At the VASP (PBEsol, Makov-Payne) level, threefold-coordinated oxygen vacancy adjacent to Sc and Sr in 6 nm HfO2 on 3.55 nm SiO2 shows a binding energy of 2.80 eV, a memory window width of 2.04 V, a log₁₀(t_ret/s) of 6.04 and a log10 of the erase time in seconds of -4.19.